Calculated properties

Task: estimate the transition-state theory on r2SCAN+rVV10 result for the reaction [C8H20NSi]* + Hf(NMe2)4 → NMe2* + [C8H20NSi]Hf(NMe2)3* (Hf(NMe2)4 = tetrakis(dimethylamido)hafnium) at a full inhibitor layer of butyl(dimethylamino)dimethylsilane (bound by SiMe2(nBu)(NMe2) → SiC8H20N* + ½ H2; 1.9 per nm²), less one molecule per cell, on clean Ru(0001) (1.57 nm² periodic slab, gas held at 10 Pa) (remark: not checked against measurements; from a constrained structure, not a true saddle; with estimated vibrations).
Answer: log10 of the first-order pre-exponential factor for reaction of the adsorbed species in s⁻¹ at 250 °C 13.1 and log10(k/s⁻¹) from the adsorbed state at 250 °C -14.0

Q: What does optB88-vdW//r2SCAN+rVV10 give for the reaction [C5H4N]* + Mo(cht)(CO)3 → [C5H4N]Mo(cht)(CO)2* + CO (Mo(cht)(CO)3 = tricarbonyl(cycloheptatriene)molybdenum) at a full inhibitor layer of pyridine (bound by pyridine → C5H4N* + ½ H2; 4.5 per nm²) on clean (100)-oriented TiN surface (slab cell with a surface area of 1.78 nm²) (remark: not checked against measurements; from a constrained structure, not a true saddle)?
A: The ETS relative to the separated reactants is 5.05 eV.

Task: estimate the transition-state theory on r2SCAN+rVV10 result for the reaction Ta(NtBu)(NMe2)3 → C10H26N4Ta* + H* (by C-H scission; Ta(NtBu)(NMe2)3 = (tert-butylimido)tris(dimethylamido)tantalum) on bare Cu(111) (1.48 nm² cell, gas at 10 Pa) (remark: this method missed its lab check on sticking probabilities; assumes that the H is carried off).
Answer: log10 of the net turnover frequency in s⁻¹ at 150 °C, neglecting competing reactions 3.5, log10 of the net turnover frequency in s⁻¹ at 250 °C, neglecting competing reactions 4.1, log10 of the net turnover frequency in s⁻¹ at 350 °C, neglecting competing reactions 3.8 and log10 of the net turnover frequency in s⁻¹ at 450 °C, neglecting competing reactions 2.9

Q: What does HSE06-D3(BJ)//r2SCAN+rVV10 give for methoxo(methyl)bis(methylcyclopentadienyl)hafnium adsorbed on a full inhibitor layer of ethanol (bound by EtOH + OH* → C2H5O* + H2O; 5.9 per nm²) on a-HfO2 slab with 6.7 surface OH per nm² (slab cell with a surface area of 1.19 nm²) (remark: not checked against measurements; one patch of a glass that a learned potential made)?
A: The molecular E_ads, negative for exothermic adsorption is -0.91 eV.

Task: estimate the optB88-vdW//r2SCAN+rVV10 result for HfCl4 adsorbed on a full inhibitor layer of (dimethylamino)trimethylsilane (bound by SiMe3(NMe2) → SiC3H9* + C2H6N*; 1.2 per nm²), less one molecule per cell, on (110)-oriented W with a (2×1) superstructure of O in threefold hollows (one O per two surface W atoms) (slab cell with a surface area of 1.70 nm²) (remark: not checked against measurements).
Answer: molecular E_ads, negative for exothermic adsorption -1.93 eV

Task: estimate the transition-state theory on optB88-vdW//r2SCAN+rVV10 result for H2 adsorbed on methylated amorphous SiO2 (a model of SiOCH), with 2.8 Si-CH3 and 1.4 OH per nm², carrying the product of O-H* + MoCp2H2 → O-MoH2(C5H5)* + CpH (1.45 nm² periodic slab, gas held at 10 Pa) (remark: not checked against measurements; one patch of a glass that a learned potential made; the slab may have a lower form).
Answer: log10(equilibrium coverage) of the molecularly adsorbed species at 250 °C, as a fraction of sites and with reactions neglected -9.1

Q: What does transition-state theory on rev-vdW-DF2//r2SCAN+rVV10 give for the reaction O-[C3H9Si]* + InCp → O-In* + [C3H9Si]C5H5 (InCp = (cyclopentadienyl)indium) at a full inhibitor layer of (dimethylamino)trimethylsilane (bound by SiMe3(NMe2) + H* → SiC3H9* + C2H7N; 2.7 per nm²), less one molecule per cell, on amorphous Al2O3 with 7.2 OH per nm² (1.11 nm² cell, gas at 10 Pa) (remark: not checked against measurements; one patch of a glass that a learned potential made; the slab has a lower form; with estimated vibrations)?
A: The log10 of the net turnover frequency in s⁻¹ at 150 °C, neglecting competing reactions is -18.9, the log10 of the net turnover frequency in s⁻¹ at 250 °C, neglecting competing reactions is -15.2 and the log10 of the net turnover frequency in s⁻¹ at 350 °C, neglecting competing reactions is -12.7.

Task: estimate the r2SCAN+rVV10 result for (1,3-cyclohexadiene)(p-cymene)ruthenium adsorbed on wurtzite-type CoO(0001) surface with a bridging OH coverage of 5.7 nm⁻² (model of the native oxide of Co) (slab cell with a surface area of 1.40 nm²).
Answer: closest Ru···H contact, Ru of the molecule to H of the surface 2.61 Å and net Bader charge of the adsorbed molecule 0.00 e

Task: estimate the optB88-vdW//r2SCAN+rVV10 result for the reaction Mo(C6H6)* + H2 → Mo(H2)* + C6H6 (with further changes of bonds, with the co-reactant's H-H bond parted) on Si(100)-(2×1), with one H on each dimer atom, carrying the product of Mo(C6H6)2 → Mo(C6H6)* + C6H6 (1.18 nm² cell) (remark: not checked against measurements; other bonds change too; the precursor's own reaction is doubtful; the reference surface isn't in its lowest form; the reference surface relaxed to a lower form).
Answer: reaction energy from the separated reactants to the separated products 1.60 eV